DFT results

dibarium stannate (Ba₂SnO₄) [P2₁/m] / HSE06 / theoretical density 5.297 g/cm³ / average nearest-neighbor distance 2.133 Å / cell length a 6.339 Å / b 6.533 Å / unit cell dimension c 7.383 Å / angle between the a and c axes of the conventional cell 110.3 degrees [lab value: Ba2SnO4 (I4/mmm): density = 6.4 g/cm³ (nanostructure, experimental, nanocrystalline powder, hydrostatic in toluene)]
CdY2O4 [Cmcm] / r2SCAN / theoretical density 6.035 g/cm³ / average nearest-neighbor distance 2.246 Å / cell length a 3.284 Å / b 10.85 Å / unit cell dimension c 10.94 Å / ⟨d_NN⟩ (Cd site, 2-fold coordination) 2.265 Å
Li2ThGeSe3S [Pm] / HSE06 / theoretical density 5.318 g/cm³ / average nearest-neighbor distance 2.695 Å / cell length a 6.733 Å / b 4.102 Å / unit cell dimension c 7.046 Å / angle between the a and c axes of the conventional cell 109.5 degrees
TaLa₂NaS₆ [P2₁/c] / r2SCAN / theoretical density 4.854 g/cm³ / average nearest-neighbor distance 2.553 Å / cell length a 6.561 Å / b 7.338 Å / unit cell dimension c 11.49 Å / angle between the a and c axes of the conventional cell 123.6 degrees
selenious anhydride (SeO₂) [Aea2] / r2SCAN+D3(BJ) / theoretical density 3.812 g/cm³ / average nearest-neighbor distance 1.624 Å / b 5.667 Å / ⟨d_NN⟩ (Se site, 2-fold coordination) 1.624 Å [lab value: SeO2 (selenolite, tetragonal, P42/mbc): density = 4.161 g/cm³ (299 K, X-ray diffraction)]
Zn5Se4Te [C2/m] / r2SCAN / theoretical density 6.367 g/cm³ / average nearest-neighbor distance 2.563 Å / cell length a 12.86 Å / b 3.798 Å / unit cell dimension c 9.459 Å / angle between the a and c axes of the conventional cell 119.6 degrees
B1 tantalum(IV) carbide, ε_biax = -1.5% in the (110) plane / r2SCAN / theoretical density 14.71 g/cm³ / average nearest-neighbor distance 2.198 Å / shortest Ta nearest-neighbour distance 2.198 Å / maximum first-shell bond length around tantalum 2.226 Å / ε_zz (z normal to the (110) plane) 1.051 % [lab value: unstrained TaC (NaCl type, Fm-3m): density = 14.53 g/cm³ (theoretical (from lattice))]
InScYMg [F4̄3m] / r2SCAN / theoretical density 4.638 g/cm³ / average nearest-neighbor distance 3.166 Å / cell length a 7.312 Å / ⟨d_NN⟩ (Y site, 8-fold coordination) 3.166 Å
ordered Mg₀.₂₅Hg₀.₇₅S₀.₇₅Te₀.₂₅ [Pmn2₁] / r2SCAN / theoretical density 6.448 g/cm³ / average nearest-neighbor distance 2.543 Å / cell length a 8.487 Å / b 7.409 Å / unit cell dimension c 6.961 Å / ⟨d_NN⟩ (Mg site, 4-fold coordination) 2.543 Å
ReNb₃S₈ [R3m] / r2SCAN+D3(BJ) / theoretical density 5.336 g/cm³ / average nearest-neighbor distance 2.416 Å / cell length a 6.550 Å / unit cell dimension c 18.12 Å / ⟨d_NN⟩ (Re site, 6-fold coordination) 2.403 Å
MoTaSi₃C₅ [R3m] / r2SCAN / theoretical density 6.012 g/cm³ / average nearest-neighbor distance 1.929 Å / cell length a 3.144 Å / unit cell dimension c 40.77 Å / ⟨d_NN⟩ (Ta site, 4-fold coordination) 2.071 Å
Cd2InGa3O8 [R-3m] / r2SCAN / theoretical density 6.700 g/cm³ / average nearest-neighbor distance 2.041 Å / cell length a 6.115 Å / unit cell dimension c 15.54 Å / ⟨d_NN⟩ (Cd site, 4-fold coordination) 2.158 Å